First-principles data

compound & system & method & remark & result \\
\hline
cubic diamond (C) & substitutional Mo, off-centre Mo configuration with q = +2, phonon–electron scattering omitted & HSE06 (partly with r²SCAN force constants) + T-matrix and Boltzmann transport & the same calculation in r2SCAN missed its lab check on dopants that give free carriers; from a small supercell, whose images affect the defect strongly & defect density required to reduce the lattice thermal conductivity by 10% at 300 K 8.3e+17 cm⁻³; defect density required to reduce the lattice thermal conductivity by 50% at 300 K 1.2e+19 cm⁻³ \\
hexagonal La$_2$O$_3$ & Sn incorporated on the La sublattice, spin magnetic moments of 1 and 0 μB in charge states 0 and -1, respectively & HSE06 + one-dimensional multiphonon theory & one charge is never the lowest (negative U); the host also self-traps holes; other routes probably dominate; such values missed their lab check badly, and real capture can be far faster & direct nonradiative multiphonon hole capture cross section at T = 300 K, initial charge state -1 1.9e-18 cm²; direct nonradiative multiphonon hole capture cross section at T = 150 K, initial charge state -1 2.1e-19 cm²; direct nonradiative multiphonon hole capture cross section at T = 450 K, initial charge state -1 1.5e-17 cm²; nonradiative hole capture coefficient at 300 K, direct multiphonon emission, for a centre initially in charge state -1 1.5e-11 cm³/s; E$_a$ of the hole-capture cross-section σ$_p$(T) around 300 K (initial charge state q = -1) 0.12 eV \\